Computed values

Formula; System; Method; Remark; Formation energy at charge -1 [eV]; Formation energy at charge -2 [eV]
interstitial O2 molecule in amorphous In-Ga-Zn oxide (In:Ga:Zn = 2:1:2); adjacent to a void, where the 0 charge state is a spin-triplet O2 molecule with one O coordinated to Zn at 2.45 Å and the other to no cation, EF at the conduction band edge, with respect to gaseous O2; DD-PBE0; "a learned potential made the glass; not checked against measurements, and a related check on crystals missed; without dispersion; one site in one model"; 0.54; -0.07